We ran r²SCAN on Mg2Pt4B in No. 65 and found that its longest distance from Pt to its first shell of neighbours is 2.105 Å.